{"compound": "baddeleyite (zirconium(IV) oxide)", "system": "nearest-neighbor Si_Zr–V_O pair, charge state 0, at the O site coordinated by 3 Zr at 2.05–2.16 Å", "method": "DFT (r2SCAN)", "remark": "such values missed their lab check, which had only other elements", "initial-state Zr 3d BE shift vs. pristine bulk (one atom, 2.4 Å from defect center) [eV]": 0.01, "initial-state Zr 3d BE shift vs. pristine bulk (one atom, 3.1 Å from defect center) [eV]": 0.29, "initial-state Zr 3d BE shift vs. pristine bulk (one atom, 3.8 Å from defect center) [eV]": 0.00}